Simulation summary

Crystal  System  Theory  Number of vacant Al sites left  Number of vacant F sites left  Number of atoms left out of place (interstitial, shifted or on another element's site)  Number of atoms that took a like atom's site  Final distance of the struck atom from its site [Å]
aluminum trifluoride  struck Al lattice atom, α-AlF3 structure, bonded to 6 F, 176-atom cell at 0 K, kicked about 3° off [11-20], 38° from pointing at a bonded neighbour, on a line that passes 0.2 Å from the Al atom 4.8 Å ahead, one trajectory after a recoil of 61.6 eV  r2SCAN molecular dynamics  1  1  5  2  2.8